[DFT-r2SCAN] amorphous In-Ga-Zn oxide (In:Ga:Zn = 5:1:3), O atom (bonded to 3 In and 1 Zn; 3.27 Å from the defect) at interstitial H (charge -1; as a hydroxyl; nearest metals In at 2.3 Å, Zn at 2.5 Å, In at 2.5 Å, In at 2.7 Å and Zn at 3.0 Å) (remark: such values missed their lab check; a learned potential made the glass; metals trap two of the electrons, and in HSE06 such forms are almost never as stable as charge +1; includes a lasting rearrangement of the glass): ¹⁷O quadrupolar coupling constant C_Q = -0.78 MHz, ηQ = 0.44
[DFT-PBEsol] zinc blende ZnS doped with 8.33% Ca on the cation sites, fully relaxed, single Zn44Ca4S48 SQS (remark: not checked against measurements): relative energy with respect to the wurtzite phase = -1.5 meV per formula unit
[CCSD(T)//ωB97X-D3(BJ)] gas-phase dissociative ionization e⁻ + GaMe(OtBu) → GaMe + OtBu⁺ (rearranged) + 2 e⁻ (remark: not checked against measurements): thermochemical reaction threshold ΔE(0 K) = 8.39 eV
[PBEsol on r²SCAN+rVV10 geometries] Ca in place of Zn at the 180° domain wall on (21-30) in wurtzite ZnO, an IDB* with a kink every 2½ cells, whose step moves those kinks, charge 0, one defect per 89 Å² of wall (remark: not checked against measurements): easier-direction activation barrier for a domain-wall step across the defect = 0.365 eV, energy barrier for the domain wall to step through the defect in the harder direction = 0.370 eV, largest overall uphill energy for the domain wall to get past the defect, easier of the two directions = 0.585 eV, largest overall uphill energy for the domain wall to get past the defect, harder of the two directions = 0.625 eV, energy barrier for moving the defect-free domain wall over the same wall area = 0.482 eV
[harmonic transition-state theory on optB88-vdW//rev-vdW-DF2] the reaction RhF6* → RhF5* + F* on Rh(111) precovered with 6.0 NH per nm², 1.01 nm² cell (remark: the same calculation in rev-vdW-DF2 missed its lab check on clean surfaces' barriers; the layer rearranges into a higher form than its reference, and a lower one may exist; may be too fast, as any rise to the separated fragments isn't counted): lg(k_fwd/s⁻¹) at 200 °C = 4.6, lg(k_fwd/s⁻¹) at 300 °C = 5.9, lg(k_fwd/s⁻¹) at 400 °C = 6.9
[rev-vdW-DF2] bare Ga2O3(010) in its β phase, ordered monolayer of the thiol C12H26S (R-SH → RS* + H*, R = dodecyl, H* on a surface anion), 2.91 molecules/nm², 2 per cell (remark: this kind of calculation missed its lab check): coating thickness t (highest atom of the surface before coating to highest atom of the monolayer, H ignored) = 9.9 Å
[DD-RSH-CAM] Ge4Se3S in P-1, Pd on Ge's site, an ordered alloy, on the 2i site with 1 S + 2 Se neighbours at a mean 2.53 Å (remark: this charge state isn't settled): shortest Pd–Ge bond length, q = -2 = 2.52 Å, off-center distance of the Pd dopant, charge state -2 = 1.05 Å
[rev-vdW-DF2//r²SCAN+rVV10] Ru(10-10) with 1.1 Br/nm² on the terrace, etch step *Ru + *Br → RuBr(g) (the Ru is an adatom, and takes Br from the terrace), 0.92 nm² slab cell (remark: not checked against measurements; another form of the site takes a further ligand with no barrier; its electronic state is in doubt; r2SCAN+rVV10's magnetism here may be an artefact): activation energy barrier = 0.41 eV, reverse barrier from the adsorbed products = 0.49 eV
[B3LYP-D4/C-PCM with no outer waters] [Zn(C5H7O2)2(H2O)2]⁰(aq), octahedral, singlet, ligand bound by 4 carbonyl O; ligand, in any protonation state: acetylacetonate: oxygen–hydrogen bond length for the most positive hydrogen = 0.970 Å, E_ZPE = 708.7 kJ/mol, zinc coordination number (CN) = 6
[r²SCAN on r²SCAN+rVV10 geometries] adsorbate-free β-Si3N4(10-10), In atom (in CH3In; bonded to C, and to 2 N of the surface) of reacted InMe3 (split into CH3In (on N) and 2 × CH3 (on Si)), surface concentration Γ = 0.76 nm⁻² (remark: other products may be lower): ground-state Bader charge of In = 1.46 e, Bader atomic charge q(In) in the core-hole final state, hole charge counted = 1.81 e, core-hole-induced increase in the adsorbate's Bader electron count (overestimates CT) = 0.41
[PBEsol on r²SCAN geometries] interstitial Rh in amorphous Al2SiO5, εF = Eg/2, referenced to the VBM (remark: not checked against measurements; a learned potential made the glass; this method may prefer other sites): energetically favored charge state = 1 e
[BEEF-vdW on rescaled rev-vdW-DF2 geometries] outward transport of fluorine atoms at the NiSi2 (111) facet terminated by silicon, F coverage 9.8 atoms/nm² (5 per cell), most weakly bound atom moving from its most stable subsurface site (depth ≤ 2.58 Å) to its most stable surface site, the rest staying adsorbed (remark: not checked against measurements; the saddle leads to a state with another adatom moved; not the effective barrier, as the route passes a lower minimum that would trap the atom): transition-state energy relative to the initial state, excluding zero-point energy = 0.01 eV
[DFT-r2SCAN] RuSi in Pm-3m, Cu diffusing by the vacancy mechanism, substitutional on the Ru site, paired with V_Ru: net atomic charge of Cu from Bader analysis, lowest-energy state = 0.00 e, magnetic moment of Cu in the lowest-energy state = 0 Bohr magnetons, defect relaxation volume in the ground state = -5.7 Å^3, shortest Cu–Si interatomic distance in the most stable configuration = 2.51 Å, shortest Cu–Ru interatomic distance in the most stable configuration = 2.88 Å
[ωB97M-V//ωB97X-D3(BJ)] gaseous Mn(CF3)(CO)5, name: pentacarbonyl(trifluoromethyl)manganese (remark: not checked against measurements; far from the other functionals): VDE (fragmented anion, loosely held together) = 2.76 eV
[LAK on r²SCAN geometries] a-InGaZnO (In:Ga:Zn = 1:1:2), Ga atom (bonded to 4 O; 2.84 Å from the defect) at an O vacancy with one H 4.3 Å away (charge -1; as H on metal; the missing O was bonded to 2 In and 2 Zn; the metals nearest to the vacant site are In at 1.7 Å, Zn at 1.9 Å, Zn at 2.0 Å, Zn at 2.6 Å and Zn at 3.3 Å) (remark: such values missed their lab check; a learned potential made the glass; it may ionize in a larger cell; metals trap two of the electrons, and in HSE06 such forms are almost never as stable as charge +1; includes a lasting rearrangement of the glass): ⁷¹Ga quadrupole coupling constant (C_Q) = -21.1 MHz
[harmonic transition-state theory on r²SCAN+rVV10//rev-vdW-DF2] SiCl4(ads) → SiCl3(ads) + Cl(ads) on Mo3Si(110) (Si termination, Si precoverage 8.9 nm⁻²), slab cell with a surface area of 1.35 nm² (remark: the same calculation in rev-vdW-DF2 missed its lab check on clean surfaces' barriers; may be too fast, as any rise to the separated fragments isn't counted): lg(k_fwd/s⁻¹) at 200 °C = -0.6, lg(k_fwd/s⁻¹) at 300 °C = 1.7, lg(k_fwd/s⁻¹) at 400 °C = 3.2, log10 of the reactive sticking coefficient at 300 °C = -10.1
[HSE06 on r²SCAN geometries] BAs (F-43m) with Se on 6.25% of the As sites (2.3×10²¹ cm⁻³), periodic array of neutral dopants, at the undoped r2SCAN lattice, no spin-orbit coupling (remark: not checked against measurements): Fermi level relative to the conduction band minimum in the rigid-band model of the undoped host with the same number of electrons = 0.450 eV, density of states at the Fermi energy for a rigid-band model of the pristine host with equal electron density = 9.2e+21 per eV per cm³
[harmonic transition-state theory on RPBE//rev-vdW-DF2] breakdown of SiH3SiH2SiH2 already adsorbed on Si/Ti-terminated Ti5Si3(0001) into SiH3SiH2* and SiH2* (remark: the program warned about an electronic state; an adsorbate has partly split; only an estimate, as no saddle converged): lg(k_fwd/s⁻¹) at 200 °C = 3.7, lg(k_fwd/s⁻¹) at 300 °C = 5.3, lg(k_fwd/s⁻¹) at 400 °C = 6.5
[DFT-PBEsol] hydroxylated m-HfO2(001) with 7.6 bridging OH/nm², band of the Hf-Cl stretch of Cl bonded to Hf (one mode per cell) at the reacting site after the step O-H* + O-HfCl3* → (O)2HfCl2* + HCl (earlier: HfCl4 binds at O-H and loses Cl as HCl; one surface proton had also moved), 1.1 nm² per periodic cell (remark: such values missed their lab check in r2SCAN+rVV10; the product may have lower forms; less sure, as it couples to atoms that were held): ν̃_harm = 366 cm-1
[r²SCAN with HSE06 band edges] MgAl2O4 spinel in Fd-3m, Ti on Al's site (remark: such peaks were too low in GaN; this method missed its lab check on levels): luminescence band maximum for radiative capture of a hole by the defect with charge 0 = 3.24 eV
[r²SCAN on HSE06 geometries] α-quartz GeO2 in P3121, Y replacing Ge (Y_Ge), charge +1, spin 1, about C1 symmetry, nucleus: O with 1 Ge at 1.81 Å and 1 Y at 2.44 Å, 2.91 Å from the atom with the most spin (remark: a lower, rearranged state exists; the ground state is unsure; in a test radical the isotropic part was over 25% off the all-electron value): ¹⁷O Fermi contact term = -48.0 MHz, anisotropic ¹⁷O hyperfine coupling constant b (A∥ = a + 2b) = -62.9 MHz
[DFT-PBEsol] α-cristobalite SiO2(101) with a single-silanol density of 4.9 nm⁻², band of the Si-O stretch of OH bonded to Si (mixed with the bend of OH bonded to Hf and Si; bend of OH bonded to Si; the higher in wavenumber of 2 such; one mode per cell) at the reacting site after the step Hf-O-H* + SiH3(NiPr2) → Hf-O-SiH3* + HNiPr2 (earlier: HfCl4 binds at O-H and loses Cl as HCl, then H2O replaces the grafted group's Cl with OH, releasing HCl (three times)), 1.6 nm² per periodic cell (remark: the product may have lower forms): avg. bond length (stretching bonds) = 1.621 Å
[rev-vdW-DF2] reaction Cu(hfac)(vtms)* → Cu(vtms)* + hfac* on Al-terminated θ-CuAl2(001) precovered with 1.6 hfac per nm², 1.83 nm² cell, hfac: hexafluoroacetylacetonate, vtms: vinyltrimethylsilane, SiC5H12 (remark: this method missed its lab check on clean surfaces' barriers; the surface itself rearranges; the layer rearranges into a higher form than its reference, and a lower one may exist): Ea from the adsorbed reactant = 1.00 eV
[RPBE on r²SCAN geometries] clean Mo(110) surface, one impact of a neutral 5 eV Cl atom, perpendicular impact, aimed 0.87 Å laterally from a surface Mo at the very top and 0.84 Å from a deeper Mo 2.1 Å beneath the top, 0 K slab, at the instant of greatest force on the projectile (remark: not checked against measurements; one trajectory, not a mean): P.E. w.r.t. the resting slab and a non-interacting projectile = 2.15 eV